Task: estimate the r2SCAN result for elemental silicon clathrate IV.
Answer: elastic stiffness constant C11 146 GPa, elastic stiffness constant C12 48.1 GPa, elastic stiffness constant C13 46.2 GPa, elastic stiffness constant C33 136 GPa and elastic stiffness constant C44 51.0 GPa

Task: estimate the r2SCAN result for Y3MgSc3S8 [R-3m].
Answer: scandium electric field gradient (Vzz) 0.15 ×10²¹ V/m², quadrupole asymmetry parameter for scandium 0.44, absolute value of eQV_zz/h at the scandium nucleus 0.790 MHz and highest Sc NQR frequency 0.166 MHz

Task: estimate the r2SCAN result for PuCm2O6 [P-3m1].
Answer: electronic density of states N(EF) with SO coupling 0.39 per eV per atom

Task: estimate the r2SCAN+rVV10 result for KLa5C2Cl10 [P2_1/c].
Answer: mean net atomic charge of K from Bader analysis 0.87 e, mean net atomic charge of La from Bader analysis 1.91 e, mean net atomic charge of C from Bader analysis -1.34 e and mean net atomic charge of Cl from Bader analysis -0.78 e